Intact adsorbed dicobalt hexacarbonyl tert-butylacetylene on monoclinic HfO₂ (1̄11) surface after fluorination (18.3 × 10¹⁴ F atoms/cm²) (areal coverage of 0.76 per square nanometer) was studied in r²SCAN on r²SCAN+rVV10 geometries (remark: the surface is metastable, as it has a lower form; a bond of the surface opens), where its adsorbate-induced VL shift vs. the surface before adsorption equals -0.99 eV.